DFT results

Br₂ on unpassivated, bare Rh(111), coverage 1.01 per nm², reacted: split into 2 × Br (on Rh), 1 Br-Br bond opened / rev-vdW-DF2 / d_min(Br_ads-Rh_surf) 2.54 angstrom